Simulation summary

r²SCAN+rVV10 run on α-cristobalite SiO2(101) with 4.9 single silanols per nm², band of the torsion of OH bonded to Si (one mode per cell) at the reacting site before the step O-MoCl4* + SiH4 → O-MoHCl3* + SiH3Cl (earlier: MoCl5 binds at O-H and loses Cl as HCl), 1.6 nm² cell (remark: not checked against measurements) finished: I_IR per cell (E ⊥ surface) = 5.5 km/mol